Formula  Symmetry  Method  Result
Ir2NiO5  Pmn21, #31  r2SCAN+U  mass density 10.50 g/cc; energy relative to the most stable decomposition products 46 meV/atom; density of states at the Fermi energy 0.35 per eV per atom
IrFe2MnO6  Pna21, #33  r2SCAN+U  mass density 6.88 g/cc; energy relative to the most stable decomposition products 118 meV/atom
Pd3RuP5  P1, #1  r2SCAN+rVV10  mass density 6.37 g/cc; energy relative to the most stable decomposition products 270 meV/atom; energy of cohesion 4.49 eV/atom; density of states at the Fermi energy 0.36 per eV per atom
Cr2Mg2S5  C2/m, #12  r2SCAN+rVV10  mass density 3.24 g/cc; energy of cohesion 4.27 eV/atom